Relaxed structures from a DFT study of Au on Al's site in Al4Sb3As (P-43m)

They can include metastable forms and reference structures, such as a clean host or a free molecule. Learned potentials proposed many of the starting structures, and made any amorphous part.

A periodic cell (Al23As6AuSb18), relaxed in r2SCAN+rVV10 with forces of up to 0.15 eV/Å left:
48
Lattice="-6.0351 -6.0351 6.0351 -6.0351 6.0351 6.0351 -6.0351 0 -12.0703" pbc="T T T"
Sb -9.075 -0.038 -9.004
Al -10.601 -1.551 -7.4
Al -7.58 1.463 -7.407
Sb -8.952 -3.185 -6.029
As -12.049 -0.051 -6.002
As -6.099 0.017 -6.012
Sb -9.122 3.088 -5.999
Au -10.688 -4.708 -4.644
Al -13.448 -1.566 -4.564
Al -7.484 -1.512 -4.594
Al -10.616 1.435 -4.578
Al -4.642 1.484 -4.603
Sb -3.079 0 -3.079
Sb -12.041 3.084 -3.076
Sb -15.021 -0.054 -3.023
Sb -9.054 -0.046 -3.031
Sb -12.062 -3.163 -2.921
Al -13.415 1.436 -1.523
Al -7.496 1.454 -1.483
Al -10.673 4.714 -1.489
Al -10.608 -1.507 -1.443
Al -4.567 -1.439 -1.434
As -0.111 0.029 -0.127
Sb -9.065 3.083 -0.076
As -12.009 0.016 -0.033
As -6.039 0.019 -0.021
Sb -9.025 -3 0.055
Al -1.457 -1.39 1.411
Al -13.545 -1.332 1.405
Al -10.594 1.485 1.425
Al -7.491 4.586 1.436
Al -7.448 -1.417 1.471
Al -4.594 1.421 1.461
Sb -6.016 -3.029 3.02
Sb -12.124 -2.947 2.995
Sb -9.042 0.025 3.023
Sb -12.03 3.027 3.032
Sb -6.051 3.002 3.008
Sb -15.022 0.182 3.074
Al -7.562 -4.579 4.499
Al -10.616 -1.444 4.593
Al -7.459 1.43 4.625
Al -13.417 1.513 4.692
Sb -9.06 -3.039 6.036
As -12.03 -0.006 6.076
Sb -9.043 3.012 6.055
Al -10.571 1.428 7.514
Al -10.672 -1.408 10.599

A periodic cell (Al23As6AuSb18, atomic moments summing to 1 μB), relaxed in r2SCAN+rVV10:
48
Lattice="-6.0351 -6.0351 6.0351 -6.0351 6.0351 6.0351 -6.0351 0 -12.0703" pbc="T T T"
Sb -9.044 -0.021 -9.043
Al -7.465 1.45 -7.502
Al -10.634 -1.458 -7.446
Sb -9.047 3.03 -6.051
Sb -9.031 -2.996 -5.972
As -12.065 0.02 -6.027
As -6.031 0.027 -6.038
Au -10.716 -4.698 -4.695
Al -13.483 -1.459 -4.597
Al -7.453 -1.415 -4.571
Al -10.61 1.465 -4.577
Al -4.595 1.477 -4.597
Sb -12.004 -2.995 -3.001
Sb -6.023 -3.01 -3.011
Sb -15.066 -0.024 -2.993
Sb -9.037 0.02 -3.011
Sb -3.05 0.001 -3.049
Sb -12.087 3.028 -3.013
Al -10.645 4.624 -1.468
Al -10.588 -1.419 -1.422
Al -4.581 -1.447 -1.447
Al -13.519 1.447 -1.416
Al -7.472 1.464 -1.444
Sb -9.028 -3.006 0.016
As -12.051 0.019 0.014
As -6.029 -0.002 -0.006
Sb -9.056 3.043 -0.023
Al -13.529 -1.413 1.432
Al -4.578 1.427 1.443
Al -7.488 4.589 1.445
Al -7.456 -1.446 1.463
Al -10.606 1.469 1.455
Sb -12.079 -2.987 3.02
Sb -6.025 -3.034 3.038
Sb -9.043 0 3.017
Sb -15.064 0.065 3.041
Sb -6.042 2.989 2.984
Al -7.512 -4.617 4.559
Al -10.609 -1.444 4.599
Al -13.478 1.461 4.624
Al -7.483 1.45 4.585
Al -4.617 4.556 4.562
As -6.139 5.936 5.941
Sb -9.038 -3.029 6.037
Sb -9.083 2.983 6.033
As -12.056 -0.008 6.057
Al -10.611 1.423 7.508
Al -7.515 4.552 7.459

A periodic cell (Al23As6AuSb18, charge +2), relaxed in r2SCAN+rVV10:
48
Lattice="-6.0351 -6.0351 6.0351 -6.0351 6.0351 6.0351 -6.0351 0 -12.0703" pbc="T T T"
Sb -9.096 -0.071 -8.985
Al -7.517 1.404 -7.482
Al -10.689 -1.53 -7.376
Sb -9.064 3.052 -6.053
As -12.067 0.012 -6.005
As -6.025 0.042 -6.044
Sb -8.934 -3.057 -5.935
Au -10.676 -4.732 -4.739
Al -10.597 1.451 -4.573
Al -4.597 1.499 -4.601
Al -7.381 -1.411 -4.548
Sb -3.067 0.006 -3.054
Sb -12.076 -3.053 -3.033
Sb -15.05 -0.038 -2.964
Sb -9.006 0.01 -3.032
Sb -12.05 3.045 -3.015
Al -10.516 -1.49 -1.485
Al -7.453 1.462 -1.452
Al -10.65 4.687 -1.499
Al -4.566 -1.435 -1.428
Al -13.429 1.398 -1.439
Sb -9.027 3.089 -0.069
Sb -8.993 -3.037 0.013
As -11.965 -0.02 -0.04
As -6.024 0.009 0.004
As -0.222 -0.041 -0.027
Al -13.463 -1.418 1.352
Al -10.553 1.468 1.41
Al -7.486 4.629 1.44
Al -1.541 -1.519 1.481
Al -7.433 -1.444 1.457
Al -4.609 1.433 1.502
Sb -6.026 -3.074 3.047
Sb -12.084 -2.962 3.011
Sb -9.014 0.002 3
Sb -14.989 0.12 2.988
Sb -11.984 3.02 3.008
Sb -6.076 3.034 3.024
Al -7.589 -4.573 4.548
Al -10.607 -1.424 4.578
Al -7.48 1.443 4.6
Al -13.393 1.501 4.628
Al -4.64 4.627 4.624
As -12.039 -0.01 6.049
Sb -9.084 2.968 6.04
Sb -9.098 -3.022 6.052
Al -7.478 -1.47 7.427
Al -10.603 1.41 7.501

A periodic cell (Al23As6AuSb18, charge -2), relaxed in r2SCAN+rVV10:
48
Lattice="-6.0351 -6.0351 6.0351 -6.0351 6.0351 6.0351 -6.0351 0 -12.0703" pbc="T T T"
Al -10.562 -1.442 -7.483
Al -7.465 1.508 -7.52
As -6.031 0.017 -6.07
Sb -9.07 -3.011 -6.016
Sb -9.062 3.02 -6.034
Au -10.69 -4.655 -4.651
Al -7.494 -1.439 -4.651
Al -4.587 1.442 -4.627
Al -10.626 1.455 -4.593
Al -13.504 -1.447 -4.536
Sb -3.031 -0.007 -3.053
Sb -12.041 -3.006 -3.027
Sb -6.073 -3.013 -3.02
Sb -15.097 0.01 -2.995
Sb -9.06 -0.014 -3.026
Sb -12.069 3.021 -3.031
Sb -6.025 2.998 -3.03
Al -4.588 -1.471 -1.471
Al -7.494 1.437 -1.464
Al -10.591 4.595 -1.471
Al -10.682 -1.432 -1.447
Al -13.541 1.508 -1.423
Sb -9.054 -3.007 -0.025
As -12.098 0.02 0.025
As -6.037 -0.018 -0.021
Sb -9.074 2.984 0.008
Al -7.485 -1.464 1.445
Al -4.571 1.426 1.408
Al -7.489 4.551 1.442
Al -13.549 -1.435 1.49
Al -10.65 1.442 1.471
Sb -6.034 -3.012 3.032
Sb -15.098 0.011 3.021
Sb -9.061 -0.013 3.021
Sb -2.994 0.014 2.984
Sb -6.024 2.972 2.986
Al -7.479 -4.634 4.576
Al -10.62 -1.473 4.597
Al -13.536 1.397 4.579
Al -7.479 1.433 4.59
Al -4.62 4.57 4.578
Sb -9.024 -3.022 6.031
As -12.07 -0.02 6.05
As -6.031 -0.011 6.03
Sb -9.083 2.98 6.034
As -6.096 5.96 5.961
Al -7.481 4.573 7.436
Al -10.641 1.426 7.505

A periodic cell (Al23As6AuSb18, charge +1, atomic moments summing to 0.5 μB), relaxed in r2SCAN+rVV10:
48
Lattice="-6.0351 -6.0351 6.0351 -6.0351 6.0351 6.0351 -6.0351 0 -12.0703" pbc="T T T"
Sb -9.077 -0.045 -9.009
Al -10.663 -1.518 -7.416
Al -7.536 1.425 -7.445
Sb -8.981 -3.098 -5.999
As -12.059 -0.005 -6.012
As -6.076 0.018 -6.015
Sb -9.081 3.066 -6.028
Au -10.696 -4.772 -4.676
Al -13.468 -1.519 -4.62
Al -10.61 1.452 -4.574
Al -4.63 1.487 -4.595
Al -7.46 -1.468 -4.549
Sb -3.084 -0.001 -3.069
Sb -12.042 -3.083 -2.964
Sb -15.028 -0.056 -3.009
Sb -9.041 -0.004 -3.021
Sb -12.066 3.066 -3.041
Al -13.448 1.409 -1.474
Al -7.482 1.465 -1.464
Al -10.676 4.68 -1.474
Al -10.565 -1.471 -1.437
Al -4.577 -1.435 -1.434
As -0.142 -0.024 -0.133
Sb -9.048 3.084 -0.06
Sb -9.022 -3.012 0.044
As -12.007 0.009 -0.017
As -6.039 0.013 -0.014
Al -13.522 -1.37 1.398
Al -1.485 -1.438 1.427
Al -10.58 1.48 1.431
Al -7.489 4.606 1.444
Al -7.45 -1.426 1.464
Al -4.603 1.426 1.464
Sb -12.106 -2.952 3.013
Sb -6.024 -3.044 3.018
Sb -9.033 0.015 3.017
Sb -12.023 3.017 3.03
Sb -6.059 3.008 3
Sb -15.015 0.146 3.072
Al -7.573 -4.582 4.502
Al -10.613 -1.43 4.593
Al -7.475 1.446 4.603
Al -4.625 4.595 4.56
Al -13.415 1.506 4.684
Sb -9.069 -3.038 6.033
Sb -9.062 3.004 6.039
As -12.031 -0.003 6.075
Al -10.571 1.425 7.511

A periodic cell (Al23As6AuSb18, charge -2), relaxed in r2SCAN+rVV10 with forces of up to 0.23 eV/Å left:
48
Lattice="-6.0351 -6.0351 6.0351 -6.0351 6.0351 6.0351 -6.0351 0 -12.0703" pbc="T T T"
Sb -9.027 0.038 -9.071
Al -10.56 -1.416 -7.467
Al -7.464 1.515 -7.485
Sb -9.063 -2.98 -6.004
As -12.069 0.003 -6.014
As -6.025 0.032 -6.044
Sb -9.059 3.03 -6.005
Au -10.788 -4.558 -4.705
Al -7.487 -1.424 -4.622
Al -10.631 1.47 -4.567
Al -4.596 1.471 -4.6
Al -13.516 -1.422 -4.509
Sb -12.062 -2.97 -2.984
Sb -6.067 -2.996 -2.994
Sb -15.109 0.034 -2.969
Sb -9.06 -0.001 -3.002
Sb -3.042 0.012 -3.03
Sb -12.071 3.031 -2.998
Sb -6.039 3.024 -3.003
Al -10.578 4.631 -1.469
Al -4.587 -1.455 -1.443
Al -10.672 -1.415 -1.415
Al -13.539 1.516 -1.393
Al -7.494 1.451 -1.437
Sb -9.048 -2.995 0.001
As -6.038 -0.005 0.005
Sb -9.072 3.014 0.017
As -12.095 0.034 0.052
Al -4.576 1.446 1.428
Al -7.486 -1.451 1.474
Al -13.565 -1.401 1.523
Al -10.648 1.472 1.484
Al -7.495 4.572 1.465
Sb -9.063 0.008 3.038
Sb -15.135 0.085 3.002
Sb -6.03 2.989 3.006
Sb -6.034 -2.994 3.064
Al -7.482 -4.622 4.602
Al -10.618 -1.457 4.616
Al -13.542 1.405 4.591
Al -7.479 1.446 4.613
Al -4.614 4.572 4.597
As -6.112 5.949 5.971
Sb -9.024 -3.004 6.057
As -12.075 -0.009 6.068
Sb -9.087 2.987 6.06
Al -10.657 1.442 7.526
Al -7.491 4.573 7.468

A periodic cell (Al47As12AuSb36, atomic moments summing to 1 μB), relaxed in r2SCAN+rVV10:
96
Lattice="6.0351 12.0703 6.0351 6.0351 6.0351 -12.0703 -6.0351 12.0703 -6.0351" pbc="T T T"
Sb 3.015 12.071 -15.083
Sb -0.008 15.112 -15.105
Sb 3.039 18.192 -15.063
Al 4.583 13.523 -13.518
Al 1.429 16.7 -13.545
Al 4.619 19.565 -13.483
Al 4.583 25.588 -13.518
As -0.003 12.074 -12.069
As 6.032 12.072 -12.069
Sb 3.002 15.114 -12.09
As -0.004 18.107 -12.058
As 6.045 18.1 -12.056
Sb 3.029 21.13 -12.052
As 6.038 24.146 -12.063
Al 4.618 10.589 -10.628
Al 1.45 13.514 -10.626
Al 7.481 13.518 -10.621
Al -1.454 16.652 -10.619
Al 4.582 16.662 -10.626
Al 1.45 19.56 -10.621
Al 7.474 19.556 -10.628
Al 4.592 22.705 -10.608
Al 7.483 25.6 -10.618
Sb 3.029 12.053 -9.055
Sb 6.02 15.078 -9.055
Sb 3.016 18.105 -9.051
Sb 9.015 18.086 -9.085
Sb 6.088 9.044 -9.034
Sb 9.052 12.069 -9.048
Sb -0.007 15.079 -9.042
Sb 6.04 21.125 -9.045
Sb 3.016 24.147 -9.042
Al 4.604 7.466 -7.5
Al 1.448 10.617 -7.485
Al 7.491 10.633 -7.462
Al -1.468 13.502 -7.462
Al 4.584 13.511 -7.48
Al 1.448 16.654 -7.484
Al 7.467 16.654 -7.488
Al 10.571 19.53 -7.529
Al 4.588 19.556 -7.483
Al 1.446 22.695 -7.478
Al 7.485 22.695 -7.473
Al 4.595 25.605 -7.486
As 11.958 18.05 -6.14
As -0.005 6.039 -6.032
Sb 3.025 9.043 -6.039
Sb -3.039 9.078 -6.037
As 0.008 12.072 -6.036
As 6.024 12.067 -6.02
Sb -3.001 15.083 -5.978
Sb 3.018 15.085 -6.033
Sb 9.02 15.062 -6.044
As 0.012 18.104 -6.041
As 6.033 18.105 -6.033
Sb 3.024 21.126 -6.033
Sb 9.058 21.114 -6.036
Au -4.672 13.392 -4.673
Al 1.44 7.478 -4.581
Al 4.582 10.618 -4.584
Al -1.477 10.665 -4.6
Al 1.446 13.525 -4.583
Al 7.468 13.514 -4.579
Al 10.592 16.648 -4.631
Al -1.429 16.67 -4.576
Al 4.589 16.66 -4.585
Al 1.453 19.551 -4.598
Al 7.482 19.557 -4.587
Al 4.584 22.703 -4.58
Sb 3.013 6.019 -3.002
Sb -0.022 9.077 -3.028
Sb 6.034 9.05 -3.013
Sb 3.014 12.069 -3.015
Sb 0.014 15.095 -3.002
Sb 6.033 15.09 -3.008
Sb 3.022 18.112 -3.015
Sb 9.057 18.1 -3.027
Sb -0.014 21.098 -3.045
Sb 6.03 21.122 -3.014
Sb 3.002 24.136 -3.008
Al 1.399 22.685 -1.472
Al 1.439 4.555 -1.414
Al 4.587 7.477 -1.447
Al 1.441 10.627 -1.449
Al 4.583 13.521 -1.444
Al 1.457 16.67 -1.439
Al 7.484 16.669 -1.446
Al 4.578 19.57 -1.436
Sb 3.011 9.043 -0.011
As 6.032 12.07 0.002
Sb 3.02 15.09 0.009
Sb 9.05 15.088 0
Al 4.577 10.619 1.436
Al 7.478 13.522 1.45
Al 4.592 16.66 1.457
Sb 6.03 15.078 3.028

A periodic cell (Al47As12AuSb36, charge -2), relaxed in r2SCAN+rVV10:
96
Lattice="6.0351 12.0703 6.0351 6.0351 6.0351 -12.0703 -6.0351 12.0703 -6.0351" pbc="T T T"
Au 1.382 19.484 -16.719
Sb 0.006 15.108 -15.092
Sb 3.009 18.131 -15.095
Al 1.496 16.685 -13.539
Sb 3.045 9.047 -12.063
Sb 3.019 15.07 -12.072
As 0.001 18.113 -12.098
Sb 3.016 21.127 -12.093
Al 4.616 10.603 -10.567
Al 1.453 13.522 -10.627
Al 4.59 16.65 -10.635
Al -1.436 16.676 -10.64
Al 1.447 19.559 -10.647
Al 4.577 22.688 -10.634
Sb 3.043 6.038 -9.057
Sb 6.066 9.043 -9.055
Sb 2.999 12.07 -9.051
Sb 0.001 15.088 -9.082
Sb 6.03 15.075 -9.052
Sb 3.024 18.108 -9.067
Sb 6.043 21.124 -9.058
Sb 3.017 24.143 -9.053
Sb -3.019 12.073 -9.03
Al 4.605 7.543 -7.504
Al 1.43 10.639 -7.472
Al 7.43 10.617 -7.494
Al 4.573 13.512 -7.48
Al -1.469 13.579 -7.465
Al 7.484 16.648 -7.49
Al 1.444 16.657 -7.508
Al 4.593 19.555 -7.492
Al 1.446 22.694 -7.486
Al 7.499 22.681 -7.473
Al 4.6 25.601 -7.495
As 0.019 18.108 -6.055
Sb -3.02 9.074 -6.033
Sb 2.989 9.053 -6.033
As -0.028 12.078 -6.035
As 6.017 12.074 -6.015
Sb -3.022 15.077 -6.003
Sb 3.008 15.091 -6.035
Sb 9.028 15.056 -6.031
As 6.04 18.104 -6.037
Sb 3.032 21.129 -6.037
As 6.04 24.139 -6.041
Sb 3.019 27.155 -6.037
Al 1.443 7.488 -4.583
Al 4.563 10.623 -4.591
Al 1.422 13.524 -4.589
Al 7.459 13.514 -4.583
Al -1.46 16.651 -4.642
Al 4.586 16.659 -4.59
Al 10.619 16.654 -4.636
Al 1.453 19.549 -4.615
Al 7.499 19.556 -4.588
Al 4.585 22.712 -4.577
Al -1.47 10.652 -4.54
Sb 0.009 3.012 -2.993
Sb 3.017 6.034 -3.037
Sb -0.004 9.037 -3.017
Sb 6.035 9.056 -3.027
Sb 3.003 12.074 -3.011
Sb -0.024 15.091 -3.02
Sb 6.035 15.094 -3.004
Sb -3.02 18.08 -3.02
Sb 3.017 18.107 -3.02
Sb 0.004 21.091 -3.045
Sb 6.035 21.119 -3.018
Al 4.59 7.476 -1.463
Al -1.469 13.477 -1.469
Al 1.436 16.652 -1.461
Al 7.497 16.677 -1.453
Al -1.464 19.545 -1.465
Al 1.402 22.689 -1.457
Al 1.503 4.567 -1.42
Al -1.436 7.47 -1.437
Al 1.435 10.615 -1.446
Al 4.579 13.52 -1.445
Al 4.577 19.566 -1.438
As 0.006 6.009 0.005
Sb 3.018 9.04 -0.007
As 0.002 12.072 0.002
As 6.034 12.068 0.003
Sb 3.013 15.09 0.005
As -0.001 18.107 -0.002
As 6.032 18.105 0.001
Al 1.448 7.465 1.447
Al 4.581 10.613 1.447
Al 1.443 13.504 1.441
Al 1.448 19.569 1.445
Al 7.485 13.521 1.461
Al 4.6 16.647 1.46
Sb 3.004 12.068 3.003
Sb 3.018 18.104 3.016
Al 4.593 13.476 4.589
As 5.973 12 5.97

A periodic cell (Al47As12AuSb36, charge -1, atomic moments summing to 0.5 μB), relaxed in r2SCAN+rVV10:
96
Lattice="6.0351 12.0703 6.0351 6.0351 6.0351 -12.0703 -6.0351 12.0703 -6.0351" pbc="T T T"
Au 1.373 19.454 -16.715
Sb 0.005 15.107 -15.097
Al 1.5 16.67 -13.55
Sb 3.037 9.045 -12.072
As 0.003 12.073 -12.074
As 6.03 12.069 -12.071
Sb -3.014 15.087 -12.069
Sb 3.008 15.074 -12.056
As 0.03 18.097 -12.089
Sb 3.028 21.118 -12.08
Al 4.598 10.619 -10.606
Al 1.437 13.513 -10.604
Al 4.597 16.648 -10.631
Al -1.429 16.661 -10.635
Al 1.458 19.555 -10.632
Al 4.586 22.692 -10.627
Sb 3.044 6.03 -9.072
Sb 0.006 9.051 -9.053
Sb 6.097 9.099 -9.085
Sb 6.034 15.069 -9.052
Sb 3.026 18.094 -9.059
Sb 0.006 21.117 -9.052
Sb 6.042 21.122 -9.055
Sb 3.007 12.064 -9.042
Sb -0.033 15.072 -9.029
Sb 3.024 24.144 -9.05
Al 4.653 7.487 -7.538
Al 1.444 10.622 -7.469
Al 7.473 10.634 -7.471
Al 4.587 13.508 -7.477
Al 1.45 16.646 -7.494
Al 7.481 16.647 -7.49
Al 4.594 19.551 -7.489
Al 1.454 22.693 -7.483
Al 7.493 22.688 -7.476
Al 4.6 25.606 -7.492
Al -1.495 13.507 -7.42
Sb 3.045 9.033 -6.064
As 0.003 6.037 -6.035
Sb -3.019 9.069 -6.034
As -0.008 12.054 -6.009
As 6.026 12.069 -6.011
Sb -3.043 15.117 -5.971
Sb 3.02 15.084 -6.03
Sb 9.029 15.056 -6.038
As 0.022 18.098 -6.046
As 6.04 18.1 -6.036
Sb 3.035 21.126 -6.035
Al 1.473 7.468 -4.594
Al 4.58 10.614 -4.586
Al 1.442 13.52 -4.581
Al 7.469 13.515 -4.578
Al 10.618 16.641 -4.64
Al -1.435 16.666 -4.592
Al 4.593 16.658 -4.585
Al 1.459 19.546 -4.607
Al 7.495 19.555 -4.591
Al 4.59 22.709 -4.578
Al -1.461 10.621 -4.537
Sb 0 3.009 -3.003
Sb -3.016 6.033 -3.018
Sb 3.031 6.013 -3.019
Sb 0.025 9.026 -3.024
Sb -3 12.097 -3.023
Sb 3.013 12.06 -3.01
Sb -0.002 15.084 -3.007
Sb 6.042 15.094 -3.003
Sb -3.007 18.101 -3.007
Sb 3.024 18.108 -3.016
Sb 0 21.087 -3.048
Sb 3.003 24.132 -3
Al 4.595 7.47 -1.451
Al -1.451 13.481 -1.456
Al 1.45 16.659 -1.451
Al 7.5 16.677 -1.452
Al 1.403 22.668 -1.463
Al 1.454 4.573 -1.425
Al -1.446 7.483 -1.445
Al 1.443 10.611 -1.441
Al 4.585 13.517 -1.446
Al -1.447 19.551 -1.45
Al 4.584 19.569 -1.44
Sb 3.023 9.034 -0.002
As 0.009 12.065 0.006
As 6.038 12.066 0.001
Sb 3.02 15.087 0.006
As 0.009 18.107 0.006
Al 1.453 7.466 1.45
Al 4.585 10.613 1.443
Al 1.443 13.509 1.439
Al 1.453 19.569 1.447
Al 7.484 13.52 1.454
Al 4.599 16.655 1.454
Sb 2.997 12.059 2.995
Al 4.574 13.478 4.571
As 5.964 12 5.948

A periodic cell (Al47As12AuSb36, charge +1, atomic moments summing to 0.5 μB), relaxed in r2SCAN+rVV10:
96
Lattice="6.0351 12.0703 6.0351 6.0351 6.0351 -12.0703 -6.0351 12.0703 -6.0351" pbc="T T T"
Au 1.364 19.419 -16.728
Sb 3.003 12.08 -15.084
Sb -0.015 15.126 -15.108
Al 4.571 13.52 -13.514
Al 1.424 16.692 -13.54
Al 4.625 19.56 -13.463
Al 4.58 25.59 -13.51
As 6.022 12.08 -12.064
Sb 2.992 15.117 -12.071
As 6.035 24.154 -12.056
As 0.006 18.105 -12.049
As 6.047 18.098 -12.043
Sb 3.028 21.126 -12.04
Al 4.6 10.593 -10.638
Al 1.431 13.499 -10.609
Al 7.479 13.512 -10.611
Al -1.459 16.644 -10.612
Al 4.583 16.661 -10.616
Al 1.448 19.557 -10.603
Al 7.468 19.564 -10.625
Al 4.59 22.712 -10.603
Al 7.475 25.611 -10.618
Sb 6.093 9.072 -9.054
Sb 9.003 18.091 -9.085
Sb -0.013 9.065 -9.049
Sb 3.027 12.052 -9.04
Sb 9.05 12.071 -9.037
Sb -0.034 15.076 -9.009
Sb 6.017 15.075 -9.048
Sb 3.01 18.097 -9.042
Sb -0.002 21.121 -9.036
Sb 6.03 21.128 -9.04
Sb 3.012 24.153 -9.044
Al 4.617 7.435 -7.508
Al 1.445 10.608 -7.477
Al 4.585 13.511 -7.473
Al 1.442 16.649 -7.468
Al 7.458 16.658 -7.485
Al 10.548 19.544 -7.537
Al 4.579 19.555 -7.478
Al 1.442 22.702 -7.471
Al 7.469 22.707 -7.475
Al 4.579 25.619 -7.487
Al 7.498 10.631 -7.447
Al -1.487 13.448 -7.437
Sb 3.003 3.033 -6.035
As -0.017 6.052 -6.034
Sb 3.045 9.039 -6.048
Sb -3.051 9.092 -6.035
As 0.011 12.057 -6.009
As 6.022 12.068 -6.015
Sb -3.026 15.093 -5.967
Sb 3.017 15.088 -6.022
Sb 9.019 15.074 -6.047
As 0 18.097 -6.032
As 6.024 18.108 -6.031
Sb 3.015 21.127 -6.032
Sb 9.037 21.124 -6.039
As 6.017 24.159 -6.039
Al 1.447 7.457 -4.578
Al -1.476 10.643 -4.583
Al 4.587 10.615 -4.575
Al 1.452 13.522 -4.572
Al 7.469 13.52 -4.577
Al 4.584 16.668 -4.579
Al 10.592 16.659 -4.633
Al 1.444 19.55 -4.591
Al 7.464 19.561 -4.589
Al 4.576 22.706 -4.587
Al -1.43 16.662 -4.546
Sb 3.017 6.007 -2.985
Sb -0.01 9.067 -3.019
Sb 3.012 12.062 -3.007
Sb -2.989 12.169 -2.992
Sb 0.019 15.09 -2.988
Sb 6.027 15.096 -3.007
Sb 3.014 18.121 -3.008
Sb 9.047 18.106 -3.037
Sb -0.027 21.101 -3.044
Sb 2.984 24.133 -3.016
Al 1.385 22.684 -1.47
Al 1.405 4.548 -1.405
Al 4.581 7.473 -1.433
Al 1.441 10.623 -1.436
Al 4.58 13.524 -1.443
Al 1.456 16.68 -1.43
Al 7.471 16.677 -1.447
Al 4.569 19.585 -1.437
Sb 3.008 9.039 0.001
As 6.024 12.074 0.003
Sb 3.015 15.095 0.011
Al 4.571 10.625 1.44
Al 7.467 13.526 1.444
Al 4.58 16.673 1.451
Sb 6.015 15.087 3.019
As 5.922 12.055 5.923

A periodic cell (Al23As6AuSb18, charge +2), relaxed in HSE06:
48
Lattice="-6.0351 -6.0351 6.0351 -6.0351 6.0351 6.0351 -6.0351 0 -12.0703" pbc="T T T"
Sb -9.097 -0.076 -8.988
Al -7.514 1.388 -7.485
Al -10.696 -1.531 -7.381
Sb -9.055 3.049 -6.064
As -12.065 0.025 -6.012
As -6.019 0.037 -6.041
Sb -8.931 -3.043 -5.922
Au -10.681 -4.741 -4.744
Al -10.592 1.458 -4.572
Al -4.592 1.503 -4.594
Al -7.378 -1.408 -4.531
Sb -3.069 0.003 -3.054
Sb -12.077 -3.031 -3.026
Sb -15.048 -0.048 -2.966
Sb -9.002 0.021 -3.03
Sb -12.064 3.041 -3.014
Al -10.498 -1.483 -1.478
Al -10.653 4.677 -1.505
Al -4.563 -1.439 -1.429
Al -13.439 1.391 -1.435
Al -7.456 1.472 -1.449
Sb -9.027 3.096 -0.071
Sb -8.993 -3.032 0.02
As -11.966 -0.021 -0.036
As -6.026 0.007 0.001
As -0.225 -0.048 -0.033
Al -13.467 -1.427 1.352
Al -10.546 1.475 1.411
Al -7.49 4.62 1.445
Al -7.435 -1.445 1.462
Al -4.612 1.433 1.502
Sb -6.027 -3.074 3.042
Sb -12.084 -2.961 3.015
Sb -9.019 -0.001 3
Sb -14.976 0.132 2.994
Sb -11.981 3.019 3.007
Sb -6.07 3.034 3.021
Al -7.59 -4.573 4.542
Al -10.607 -1.425 4.58
Al -13.391 1.514 4.636
Al -7.487 1.451 4.588
Al -4.639 4.612 4.617
Sb -9.102 -3.031 6.049
Sb -9.086 2.966 6.038
As -12.043 -0.011 6.054
Al -7.482 -1.467 7.407
Al -10.598 1.41 7.502
Al -7.581 4.509 7.513

A periodic cell (Al23As6AuSb18, charge +1, net moment 1 μB), relaxed in HSE06:
48
Lattice="-6.0351 -6.0351 6.0351 -6.0351 6.0351 6.0351 -6.0351 0 -12.0703" pbc="T T T"
Sb -9.073 -0.052 -9.011
Al -10.664 -1.52 -7.417
Al -7.537 1.421 -7.449
Sb -8.967 -3.09 -5.992
As -12.061 -0.003 -6.013
As -6.071 0.015 -6.017
Sb -9.08 3.063 -6.035
Au -10.695 -4.77 -4.68
Al -13.474 -1.517 -4.617
Al -10.61 1.458 -4.574
Al -4.627 1.49 -4.592
Al -7.457 -1.462 -4.538
Sb -3.08 0.001 -3.071
Sb -12.043 -3.075 -2.956
Sb -15.037 -0.057 -3.007
Sb -9.044 0.003 -3.019
Sb -12.074 3.061 -3.037
Al -13.454 1.403 -1.473
Al -7.481 1.47 -1.464
Al -10.675 4.676 -1.483
Al -10.558 -1.469 -1.435
Al -4.572 -1.436 -1.437
As -0.145 -0.028 -0.132
Sb -9.05 3.086 -0.062
Sb -9.024 -3.009 0.047
As -12.006 0.009 -0.014
As -6.04 0.011 -0.013
Al -13.524 -1.378 1.394
Al -1.488 -1.449 1.425
Al -10.577 1.486 1.434
Al -7.491 4.601 1.445
Al -7.453 -1.43 1.469
Al -4.6 1.424 1.465
Sb -12.107 -2.951 3.011
Sb -6.026 -3.046 3.021
Sb -9.036 0.015 3.018
Sb -12.021 3.021 3.03
Sb -6.056 3.005 2.995
Sb -15.003 0.156 3.068
Al -7.574 -4.581 4.506
Al -10.61 -1.435 4.592
Al -7.477 1.451 4.597
Al -4.629 4.587 4.559
Al -13.414 1.518 4.686
Sb -9.068 -3.039 6.036
Sb -9.065 2.999 6.038
As -12.034 -0.004 6.073
Al -10.574 1.428 7.511

A periodic cell (Al23As6AuSb18, net moment 2 μB), relaxed in HSE06:
48
Lattice="-6.0351 -6.0351 6.0351 -6.0351 6.0351 6.0351 -6.0351 0 -12.0703" pbc="T T T"
Sb -9.044 -0.02 -9.043
Al -7.469 1.452 -7.506
Al -10.631 -1.461 -7.45
Sb -9.047 3.03 -6.051
Sb -9.031 -2.995 -5.972
As -12.065 0.02 -6.027
As -6.031 0.027 -6.038
Au -10.713 -4.695 -4.691
Al -13.486 -1.462 -4.593
Al -7.456 -1.418 -4.567
Al -10.607 1.468 -4.574
Al -4.592 1.48 -4.593
Sb -12.003 -2.995 -3.001
Sb -6.023 -3.01 -3.011
Sb -15.066 -0.023 -2.993
Sb -9.037 0.02 -3.011
Sb -3.05 0.002 -3.049
Sb -12.086 3.028 -3.013
Al -4.577 -1.45 -1.45
Al -10.642 4.621 -1.472
Al -10.584 -1.422 -1.425
Al -13.522 1.45 -1.419
Al -7.476 1.466 -1.447
Sb -9.028 -3.005 0.016
As -12.051 0.019 0.014
As -6.029 -0.002 -0.006
Sb -9.056 3.044 -0.023
Al -13.532 -1.416 1.436
Al -4.575 1.43 1.447
Al -7.492 4.586 1.449
Al -7.46 -1.449 1.467
Al -10.603 1.472 1.458
Sb -12.079 -2.987 3.02
Sb -6.025 -3.034 3.038
Sb -9.043 0 3.017
Sb -15.064 0.066 3.041
Sb -6.042 2.989 2.984
Al -7.516 -4.614 4.556
Al -10.606 -1.447 4.596
Al -13.481 1.464 4.62
Al -7.486 1.453 4.581
Al -4.614 4.553 4.558
As -6.139 5.936 5.941
Sb -9.038 -3.028 6.036
Sb -9.083 2.983 6.033
As -12.056 -0.008 6.057
Al -10.607 1.426 7.511
Al -7.519 4.549 7.462
